Relaxed structures from a DFT study of C on B's site next to O on N's site in BN (F-43m)

They can include metastable forms and reference structures, such as a clean host or a free molecule. Learned potentials proposed many of the starting structures, and made any amorphous part.

A periodic cell (B127CN127O, charge +1, net moment 1 μB), relaxed in HSE06:
256
Lattice="-7.1926 7.1926 7.1926 7.1926 -7.1926 7.1926 7.1926 7.1926 -7.1926" pbc="T T T"
C 6.993 6.993 -6.993
N 8.028 6.286 -6.286
N 6.286 8.028 -6.286
B 7.166 5.355 -5.355
B 5.356 7.166 -5.355
N 4.49 4.49 -4.49
N 8.086 4.486 -4.486
N 6.281 6.281 -4.478
N 4.486 8.086 -4.486
B 3.596 3.595 -3.595
B 7.189 3.586 -3.586
B 5.385 5.385 -3.58
B 8.986 5.394 -3.594
B 3.587 7.189 -3.586
B 7.188 7.188 -3.585
B 5.394 8.986 -3.594
N 4.501 2.699 -2.699
N 8.092 2.694 -2.694
N 2.699 4.501 -2.699
N 6.293 4.492 -2.691
N 4.492 6.293 -2.691
N 8.09 6.293 -2.696
N 2.694 8.091 -2.694
N 6.293 8.09 -2.696
B 3.614 1.806 -1.806
B 7.193 1.796 -1.796
B 10.785 1.801 -1.801
B 1.806 3.614 -1.806
B 5.398 3.597 -1.793
B 8.99 3.596 -1.797
B 3.597 5.398 -1.793
B 7.192 5.393 -1.793
B 1.796 7.193 -1.796
B 5.393 7.192 -1.793
B 3.596 8.989 -1.797
B 1.801 10.785 -1.801
O 1.04 1.04 -1.04
N 4.497 0.901 -0.901
N 8.092 0.898 -0.898
N 11.689 0.896 -0.896
N 2.722 2.721 -0.905
N 6.295 2.697 -0.896
N 9.891 2.696 -0.899
N 0.901 4.497 -0.901
N 4.502 4.502 -0.896
N 8.093 4.494 -0.898
N 2.697 6.294 -0.896
N 6.295 6.295 -0.897
N 0.898 8.091 -0.898
N 4.495 8.093 -0.898
N 2.696 9.891 -0.899
N 0.897 11.689 -0.896
B 3.598 0.005 -0.005
B 7.192 0 0
B 10.778 -0.005 0.005
B 1.841 1.841 -0.019
B 5.398 1.8 0.002
B 8.989 1.798 0.001
B 12.588 1.785 -0.016
B 0.005 3.598 -0.005
B 3.611 3.611 0.001
B 7.194 3.597 0.003
B 1.8 5.398 0.002
B 5.399 5.398 0.004
B 0 7.192 0
B 3.597 7.194 0.003
B 1.798 8.989 0.001
B -0.005 10.778 0.005
B 1.786 12.588 -0.016
N 4.489 -0.895 0.895
N 8.089 -0.898 0.898
N 11.671 -0.911 0.912
N 2.68 0.902 0.878
N 6.293 0.901 0.9
N 9.889 0.898 0.9
N 0.902 2.68 0.878
N 4.497 2.7 0.901
N 8.092 2.698 0.901
N 11.702 2.681 0.895
N -0.895 4.489 0.895
N 2.7 4.497 0.901
N 6.296 4.497 0.903
N 0.901 6.293 0.9
N 4.498 6.296 0.903
N -0.898 8.089 0.898
N 2.698 8.092 0.901
N 0.898 9.888 0.9
N -0.911 11.67 0.912
N 2.681 11.702 0.895
B 3.59 -1.793 1.793
B 7.189 -1.794 1.794
B 10.773 -1.808 1.808
B 1.786 0.016 1.797
B 5.393 0.003 1.796
B 8.986 -0.001 1.8
B 0.016 1.785 1.797
B 3.597 1.805 1.797
B 7.193 1.8 1.8
B 10.787 1.793 1.799
B -1.793 3.59 1.793
B 1.805 3.597 1.797
B 5.398 3.6 1.803
B 8.993 3.596 1.799
B 0.003 5.393 1.796
B 3.6 5.398 1.803
B 7.195 5.396 1.8
B -1.794 7.189 1.794
B 1.8 7.193 1.8
B 5.396 7.195 1.8
B 0 8.986 1.8
B 3.596 8.993 1.799
B -1.808 10.773 1.808
B 1.793 10.787 1.799
N 4.489 -2.693 2.693
N 8.089 -2.691 2.691
N 2.681 -0.895 2.683
N 6.29 -0.897 2.695
N 9.884 -0.9 2.701
N 0.897 0.896 2.696
N 4.49 0.901 2.693
N 8.09 0.9 2.698
N -0.895 2.681 2.683
N 2.697 2.697 2.696
N 6.295 2.702 2.703
N 9.892 2.696 2.696
N -2.693 4.489 2.693
N 0.901 4.489 2.693
N 4.5 4.5 2.704
N 8.094 4.5 2.703
N -0.897 6.29 2.695
N 2.702 6.294 2.703
N 6.298 6.298 2.703
N -2.691 8.089 2.691
N 0.9 8.09 2.698
N 4.5 8.094 2.703
N -0.9 9.884 2.701
N 2.696 9.892 2.696
B 3.594 -3.593 3.593
B 7.192 -3.581 3.581
B 5.39 -1.795 3.593
B 8.986 -1.795 3.596
B 3.591 0.003 3.593
B 7.19 0.001 3.596
B 1.801 1.801 3.601
B 5.394 1.8 3.597
B 8.99 1.797 3.597
B -3.593 3.594 3.593
B 0.004 3.591 3.593
B 3.599 3.599 3.599
B 7.196 3.6 3.602
B -1.794 5.39 3.593
B 1.8 5.394 3.597
B 5.4 5.4 3.603
B -3.581 7.191 3.581
B 0.001 7.19 3.596
B 3.6 7.196 3.602
B -1.795 8.986 3.596
B 1.797 8.99 3.597
N 4.497 -4.495 4.495
N 8.098 -4.471 4.471
N 2.696 -2.696 4.493
N 6.292 -2.696 4.492
N 4.49 -0.898 4.491
N 8.089 -0.898 4.496
N 2.696 0.899 4.494
N 6.291 0.9 4.495
N -2.696 2.696 4.493
N 0.899 2.695 4.494
N 4.496 2.699 4.497
N 8.092 2.699 4.497
N -4.495 4.497 4.495
N -0.898 4.49 4.491
N 2.699 4.496 4.497
N 6.298 4.509 4.512
N -2.696 6.292 4.492
N 0.9 6.291 4.495
N 4.51 6.297 4.512
N -4.471 8.098 4.471
N -0.898 8.089 4.496
N 2.699 8.092 4.497
B 7.212 -5.352 5.352
B 5.396 -3.596 5.388
B 3.596 -1.799 5.392
B 7.191 -1.795 5.393
B 1.798 -0.001 5.397
B 5.392 0 5.393
B -0.001 1.798 5.397
B 3.596 1.797 5.396
B 7.192 1.796 5.395
B -1.799 3.596 5.392
B 1.798 3.596 5.396
B 5.394 3.594 5.399
B -3.596 5.396 5.388
B 0 5.392 5.393
B 3.594 5.394 5.399
B 7.209 5.396 5.407
B -5.352 7.212 5.352
B -1.795 7.191 5.393
B 1.796 7.192 5.395
B 5.396 7.209 5.407
N 6.314 -4.513 6.291
N 4.5 -2.703 6.292
N 2.698 -0.901 6.293
N 6.293 -0.9 6.292
N 0.898 0.898 6.294
N 4.495 0.898 6.293
N -0.901 2.698 6.293
N 2.694 2.694 6.294
N 6.293 2.696 6.295
N -2.703 4.5 6.292
N 0.898 4.494 6.293
N 4.486 4.486 6.299
N -4.513 6.314 6.291
N -0.9 6.293 6.292
N 2.696 6.293 6.295
N 6.286 6.286 6.358
B 3.6 -3.602 7.189
B 1.8 -1.801 7.193
B 5.396 -1.8 7.19
B 0 0 7.194
B 3.597 -0.003 7.192
B -1.8 1.8 7.193
B 1.796 1.796 7.193
B 5.393 1.793 7.193
B -3.602 3.6 7.189
B -0.003 3.597 7.192
B 3.587 3.586 7.196
B -1.8 5.396 7.19
B 1.793 5.393 7.193
B 5.356 5.355 7.22
N 2.702 -2.703 8.091
N 0.901 -0.9 8.093
N 4.498 -0.903 8.09
N -0.9 0.901 8.093
N 2.697 0.896 8.091
N -2.702 2.702 8.091
N 0.896 2.697 8.091
N 4.492 2.691 8.093
N -0.903 4.497 8.089
N 2.691 4.492 8.093
B 3.6 -1.803 8.987
B 1.8 -0.002 8.988
B -0.002 1.8 8.988
B 3.597 1.793 8.988
B -1.803 3.6 8.987
B 1.794 3.597 8.988
N 2.701 -0.901 9.888
N 0.901 0.901 9.889
N -0.901 2.7 9.888
N 2.699 2.699 9.884
B 1.805 -1.797 10.789
B 0.005 0.005 10.787
B -1.797 1.805 10.789
B 1.806 1.806 10.771
N 0.902 -0.878 11.705
N -0.878 0.902 11.705

A periodic cell (B127CN127O), relaxed in HSE06:
256
Lattice="-7.1926 7.1926 7.1926 7.1926 -7.1926 7.1926 7.1926 7.1926 -7.1926" pbc="T T T"
N 8.088 6.295 -6.295
N 6.291 6.292 -4.498
B 3.598 3.595 -3.596
B 5.395 5.392 -3.598
B 7.191 7.191 -3.598
B 5.384 8.982 -3.598
N 2.698 4.496 -2.696
N 6.295 4.492 -2.7
N 4.495 6.292 -2.7
N 6.289 8.086 -2.699
N 4.488 9.887 -2.699
B 3.597 1.8 -1.794
B 1.799 3.6 -1.794
B 5.397 3.594 -1.8
B 8.992 3.593 -1.801
B 3.598 5.395 -1.801
B 7.197 5.393 -1.804
B 5.397 7.192 -1.805
B 3.594 8.995 -1.805
N 0.898 0.904 -0.895
N 4.493 0.902 -0.897
N 2.697 2.705 -0.892
N 6.295 2.694 -0.901
N 9.89 2.691 -0.906
N 0.903 4.501 -0.893
N 4.498 4.496 -0.901
N 8.093 4.492 -0.902
N 2.7 6.298 -0.902
N 6.303 6.293 -0.909
N 4.5 8.098 -0.909
N 2.695 9.901 -0.909
B 3.593 0.003 0.003
B 14.381 0.002 -0.002
B 1.797 1.805 0.008
B 5.393 1.8 0
B 8.989 1.791 -0.006
B 0.003 3.601 0.008
B 3.599 3.605 0.005
B 7.194 3.594 -0.003
B 10.789 3.593 -0.002
B 1.804 5.402 0.003
B 5.411 5.398 -0.017
B 0.007 7.196 0.005
B 3.608 7.206 -0.02
B 1.8 9.009 -0.017
N 4.487 -0.896 0.906
N 8.089 -0.898 0.901
N 2.694 0.904 0.903
N 6.291 0.902 0.9
N 9.887 0.896 0.895
N 13.483 0.898 0.897
N 0.898 2.709 0.912
N 4.492 2.703 0.901
N 8.09 2.694 0.895
N 11.686 2.696 0.897
N -0.889 4.496 0.912
N 2.7 4.522 0.917
N 6.295 4.496 0.896
N 9.889 4.493 0.897
N 0.924 6.298 0.917
N 4.528 6.304 0.866
N -0.895 8.09 0.901
N 2.706 8.126 0.866
N 0.899 9.893 0.896
B 3.592 -1.795 1.801
B 7.191 -1.796 1.8
B 1.794 0.002 1.799
B 5.39 0.003 1.801
B 8.987 0 1.797
B 12.583 -0.002 1.796
B -0.007 1.798 1.804
B 3.592 1.804 1.802
B 7.188 1.8 1.797
B 10.786 1.796 1.796
B -1.8 3.591 1.804
B 1.798 3.613 1.818
B 5.388 3.605 1.795
B 8.989 3.595 1.796
B 0.015 5.396 1.818
B 3.635 5.428 1.759
B 7.194 5.395 1.796
B -1.794 7.19 1.802
B 1.83 7.233 1.759
B 5.414 7.206 1.786
B 0.007 8.986 1.795
B 3.608 9.012 1.786
B -1.797 10.786 1.797
B 1.797 10.792 1.796
B -0.003 12.587 1.796
O 2.875 6.473 2.518
N 4.495 -2.694 2.7
N 8.093 -2.694 2.699
N 2.695 -0.898 2.699
N 6.291 -0.896 2.7
N 9.887 -0.9 2.697
N 0.896 0.898 2.697
N 4.491 0.904 2.7
N 8.088 0.902 2.697
N 11.68 0.893 2.695
N -0.919 2.679 2.701
N 2.692 2.704 2.702
N 6.285 2.705 2.697
N 9.887 2.696 2.695
N 0.871 4.469 2.748
N 4.477 4.522 2.693
N 8.09 4.496 2.695
N -0.894 6.29 2.702
N 6.296 6.298 2.693
N -2.694 8.089 2.699
N 0.924 8.075 2.693
N 4.528 8.126 2.688
N -0.893 9.883 2.697
N 2.7 9.894 2.693
N -2.696 11.686 2.697
N 0.898 11.688 2.695
B 3.598 -3.593 3.597
B 7.197 -3.59 3.599
B 1.798 -1.798 3.596
B 5.395 -1.795 3.599
B 8.991 -1.797 3.597
B 3.595 0.002 3.599
B 7.189 0.003 3.597
B 10.785 -0.002 3.594
B 1.791 1.794 3.603
B 5.385 1.805 3.597
B 8.987 1.8 3.594
B -0.021 3.577 3.614
B 3.576 3.613 3.596
B 7.188 3.6 3.594
B 10.786 3.596 3.595
B -1.804 5.388 3.603
B 5.391 5.402 3.59
B -3.596 7.193 3.599
B 0.015 7.174 3.596
B 3.635 7.233 3.564
B -1.793 8.983 3.597
B 1.804 8.988 3.59
B 0.002 10.786 3.594
C 1.558 5.156 3.836
N 4.498 -4.492 4.495
N 8.093 -4.492 4.499
N 2.698 -2.697 4.496
N 6.295 -2.694 4.499
N 0.901 -0.901 4.493
N 4.496 -0.898 4.499
N 8.091 -0.896 4.496
N 2.697 0.898 4.498
N 6.289 0.904 4.496
N 9.886 0.9 4.493
N 0.889 2.674 4.505
N 4.482 2.709 4.495
N 8.087 2.701 4.493
N -0.924 4.487 4.505
N 2.645 4.469 4.522
N 6.287 4.501 4.491
N 0.871 6.243 4.522
N -2.7 6.295 4.498
N 4.477 6.298 4.469
N -4.496 8.094 4.499
N -0.889 8.08 4.495
N 2.7 8.075 4.469
N -2.694 9.887 4.496
N 0.903 9.885 4.491
B 7.194 -5.391 5.398
B 5.397 -3.594 5.398
B 3.598 -1.798 5.397
B 7.195 -1.795 5.398
B 1.799 -0.002 5.396
B 5.395 0.002 5.398
B 8.99 0.003 5.392
B -0.003 1.789 5.397
B 3.59 1.798 5.4
B 7.188 1.802 5.392
B -1.809 3.594 5.397
B 1.78 3.577 5.415
B 5.386 3.601 5.391
B 8.988 3.603 5.389
B -3.599 5.397 5.396
B -0.021 5.378 5.415
B 3.576 5.396 5.378
B 7.188 5.397 5.391
B -5.396 7.196 5.397
B -1.8 7.188 5.4
B 1.798 7.174 5.378
B 5.388 7.196 5.387
B 0.003 8.983 5.391
B 3.599 8.986 5.387
N 6.295 -4.492 6.297
N 4.499 -2.697 6.298
N 2.699 -0.901 6.295
N 6.3 -0.898 6.301
N 0.9 0.893 6.297
N 4.496 0.898 6.296
N 8.091 0.903 6.291
N -0.902 2.696 6.295
N 2.693 2.679 6.313
N 6.289 2.7 6.291
N -2.705 4.498 6.297
N 0.889 4.487 6.317
N 4.482 4.496 6.283
N 8.087 4.499 6.291
N -4.499 6.297 6.295
N -0.919 6.29 6.313
N 2.692 6.289 6.287
N 6.285 6.295 6.287
N 0.898 8.08 6.283
N 4.492 8.09 6.288
B 5.393 -5.394 7.192
B 1.799 -1.8 7.192
B 5.4 -1.798 7.201
B 0.006 -0.001 7.189
B 3.598 -0.002 7.196
B -1.794 1.803 7.188
B 1.799 1.789 7.202
B 5.394 1.799 7.193
B -3.599 3.604 7.189
B -0.003 3.594 7.202
B 3.59 3.591 7.193
B 7.188 3.599 7.19
B -5.398 5.397 7.192
B -1.809 5.397 7.202
B 1.791 5.388 7.197
B 5.385 5.395 7.186
B -0.007 7.188 7.193
B 3.592 7.19 7.188
N 0.901 -0.901 8.092
N 4.498 -0.901 8.095
N -0.89 0.905 8.086
N 2.698 0.893 8.099
N -2.693 2.708 8.086
N 0.9 2.695 8.098
N 4.496 2.696 8.093
N -4.499 4.499 8.092
N -0.903 4.498 8.098
N 2.697 4.494 8.094
N 6.289 4.496 8.088
N 4.491 6.292 8.088
B 3.596 -1.8 8.992
B 1.8 -0.002 8.994
B 0.006 1.802 8.993
B 3.598 1.796 8.993
B -1.796 3.604 8.993
B 1.799 3.596 8.993
B 3.595 5.392 8.99
N 4.492 -2.699 9.89
N 2.697 -0.9 9.892
N 0.901 0.9 9.892
N -0.89 2.708 9.891
N 2.699 2.696 9.892
B 1.797 -1.797 10.788
B 0.002 0.003 10.789
B -1.782 1.816 10.786
B 1.799 1.8 10.792
N 2.694 -2.694 11.686
N 0.897 -0.896 11.688
N -0.898 0.903 11.688

A periodic cell (B127CN127O, charge -1, net moment 1 μB), relaxed in r2SCAN:
256
Lattice="-7.2192 7.2192 7.2192 7.2192 -7.2192 7.2192 7.2192 7.2192 -7.2192" pbc="T T T"
B 7.185 5.457 -5.398
N 4.495 4.519 -4.494
N 6.306 6.362 -4.48
N 8.134 4.605 -4.432
B 7.228 3.62 -3.615
B 5.407 5.425 -3.607
N 6.316 4.516 -2.709
N 4.508 6.319 -2.701
N 4.508 9.927 -2.703
B 3.616 1.81 -1.811
B 5.418 3.61 -1.81
B 9.022 3.61 -1.807
B 3.612 5.403 -1.806
B 7.217 5.421 -1.802
B 5.41 7.222 -1.801
B 3.602 9.027 -1.804
N 1.017 11.864 -1.007
N 4.525 0.916 -0.907
N 11.725 0.906 -0.907
N 2.711 2.707 -0.905
N 6.322 2.709 -0.906
N 9.92 2.705 -0.906
N 4.517 4.505 -0.903
N 8.118 4.511 -0.904
N 2.713 6.291 -0.909
N 6.314 6.317 -0.899
N 4.508 8.118 -0.899
N 2.695 9.921 -0.899
B 1.807 8.894 -0.109
B 0 0.002 0
B 3.625 0.023 -0.007
B 7.223 0 -0.001
B 10.823 0.007 0.003
B 1.806 1.805 -0.002
B 5.423 1.81 -0.002
B 9.019 1.805 0
B 12.629 1.803 -0.001
B 3.615 3.604 0
B 7.22 3.609 0
B 10.821 3.603 -0.001
B 1.807 5.396 -0.002
B 5.418 5.407 0.002
B 9.018 5.41 0.001
B 3.615 7.196 -0.004
B 5.409 9.022 0.001
C 0.712 9.569 0.712
N 0.904 -0.883 0.905
N 4.539 -0.872 0.901
N 11.709 -0.872 0.908
N 2.713 0.912 0.902
N 6.326 0.909 0.901
N 9.917 0.909 0.902
N 0.903 2.705 0.903
N 4.518 2.707 0.903
N 8.119 2.708 0.903
N 11.725 2.705 0.902
N 2.712 4.502 0.905
N 6.319 4.509 0.904
N 9.916 4.502 0.902
N 0.899 6.29 0.899
N 4.516 6.304 0.904
N 8.119 6.315 0.903
N 2.709 8.083 0.889
N 6.312 8.12 0.904
N 4.505 9.927 0.901
O 0.872 10.785 0.873
N -1.007 11.865 1.017
B 3.652 -1.754 1.806
B 10.828 -1.797 1.807
B 1.804 0.009 1.804
B 5.427 0.012 1.803
B 9.021 0.002 1.806
B 12.622 0.016 1.812
B -0.003 1.805 1.807
B 3.614 1.806 1.807
B 7.221 1.807 1.809
B 10.819 1.808 1.809
B 1.809 3.602 1.809
B 5.42 3.605 1.813
B 9.017 3.608 1.81
B -0.003 5.396 1.808
B 3.616 5.402 1.811
B 7.219 5.412 1.811
B 1.8 7.194 1.801
B 5.411 7.214 1.807
B -0.109 8.893 1.807
B 3.588 9.028 1.782
B 1.867 11.061 1.868
N 4.519 -2.699 2.708
N 2.718 -0.876 2.718
N 6.319 -0.91 2.699
N 9.921 -0.902 2.707
N 0.902 0.912 2.713
N 4.517 0.907 2.707
N 8.12 0.899 2.707
N 11.722 0.913 2.713
N -0.905 2.707 2.711
N 2.713 2.706 2.713
N 6.32 2.705 2.712
N 9.92 2.707 2.71
N 0.905 4.502 2.712
N 4.52 4.505 2.716
N 8.121 4.512 2.711
N -0.91 6.291 2.713
N 2.708 6.303 2.709
N 6.316 6.315 2.711
N 0.888 8.083 2.709
N 4.498 8.123 2.7
N -0.9 9.92 2.695
N 2.67 9.953 2.671
B 3.604 -3.598 3.604
B 10.828 -3.607 3.607
B 5.417 -1.808 3.608
B 9.022 -1.819 3.598
B -0.007 0.023 3.625
B 3.612 0.011 3.613
B 7.215 -0.014 3.6
B 10.824 0.002 3.611
B -1.812 1.81 3.616
B 1.807 1.806 3.614
B 5.419 1.799 3.617
B 9.016 1.806 3.619
B 0 3.604 3.615
B 3.626 3.6 3.626
B 7.223 3.605 3.629
B -1.807 5.403 3.612
B 1.811 5.402 3.616
B 5.425 5.402 3.629
B -0.004 7.196 3.615
B 3.608 7.213 3.608
B -1.804 9.027 3.602
B 1.782 9.028 3.588
B 5.407 9.022 3.603
B 1.806 -1.754 3.652
N 2.708 -2.699 4.52
N 6.314 -2.719 4.506
N 9.924 -2.716 4.511
N 0.9 -0.872 4.539
N 4.509 -0.911 4.509
N 8.12 -0.937 4.488
N -0.907 0.916 4.526
N 2.707 0.907 4.517
N 6.313 0.87 4.491
N 9.924 0.893 4.509
N 0.903 2.707 4.518
N 4.525 2.697 4.526
N 8.118 2.7 4.52
N -4.495 4.519 4.495
N -0.904 4.505 4.517
N 2.716 4.505 4.52
N 6.333 4.503 4.533
N -2.701 6.319 4.508
N 0.903 6.304 4.516
N 4.515 6.313 4.516
N -0.9 8.118 4.508
N 2.7 8.123 4.498
N -2.704 9.927 4.508
N 0.9 9.927 4.505
N 4.5 9.926 4.501
B 5.408 -3.616 5.409
B 9.025 -3.616 5.411
B 3.608 -1.808 5.417
B 7.215 -1.826 5.404
B 9.022 -0.052 5.38
B 1.802 0.012 5.428
B 5.406 -0.014 5.406
B -0.002 1.81 5.423
B 3.617 1.799 5.419
B 7.204 1.771 5.419
B -1.81 3.61 5.419
B 1.812 3.605 5.421
B 9.005 3.633 5.428
B -3.607 5.425 5.407
B 0.002 5.407 5.418
B 3.629 5.402 5.425
B 7.242 5.416 5.43
B -1.801 7.222 5.41
B 1.806 7.214 5.411
B 5.419 7.215 5.419
B 0.001 9.022 5.409
B 3.602 9.022 5.407
B 5.481 3.578 5.482
N 8.12 0.793 6.246
N 8.123 -6.309 6.313
N 6.312 -4.515 6.312
N 4.505 -2.719 6.315
N 8.121 -2.72 6.314
N 2.698 -0.91 6.319
N 6.304 -0.938 6.305
N 0.901 0.909 6.327
N 4.491 0.87 6.313
N 6.322 2.579 6.323
N -0.906 2.709 6.323
N 2.712 2.705 6.321
N -2.709 4.516 6.316
N 0.904 4.509 6.32
N 4.533 4.503 6.333
N -0.899 6.317 6.314
N 2.71 6.315 6.316
N 6.32 6.328 6.32
N -4.481 6.362 6.306
N 0.903 8.12 6.313
B 7.217 -3.618 7.218
B 5.403 -1.826 7.216
B 7.2 -0.058 7.201
B -0.002 0 7.223
B 3.6 -0.014 7.216
B 1.809 1.807 7.222
B 5.419 1.771 7.204
B -3.615 3.62 7.228
B 0 3.609 7.22
B 3.629 3.605 7.223
B -1.802 5.421 7.217
B 1.811 5.412 7.219
B 5.43 5.416 7.242
B -5.398 5.457 7.185
N 6.312 -6.309 8.123
N 6.314 -2.72 8.121
N 4.487 -0.937 8.12
N 6.245 0.793 8.12
N 2.707 0.899 8.12
N 0.902 2.708 8.119
N 4.519 2.7 8.118
N -0.904 4.511 8.118
N 2.711 4.512 8.121
N -4.433 4.605 8.134
N 0.903 6.315 8.119
B 5.41 -3.616 9.025
B 3.598 -1.819 9.022
B 5.38 -0.052 9.022
B 1.806 0.002 9.021
B 0 1.805 9.02
B 3.619 1.806 9.016
B -1.808 3.61 9.022
B 1.81 3.608 9.018
B 5.428 3.633 9.006
B 0 5.41 9.019
N 4.511 -2.716 9.924
N 2.707 -0.902 9.921
N 0.902 0.909 9.917
N 4.509 0.893 9.924
N -0.907 2.705 9.921
N 2.71 2.707 9.921
N 0.902 4.502 9.916
B 3.607 -3.607 10.829
B 1.807 -1.797 10.828
B 0.003 0.007 10.823
B 3.61 0.002 10.824
B 1.809 1.808 10.82
B -0.001 3.603 10.822
N 0.908 -0.872 11.709
N -0.907 0.906 11.725
N 2.713 0.913 11.722
N 0.902 2.705 11.725
B 1.812 0.016 12.622
B -0.002 1.803 12.629
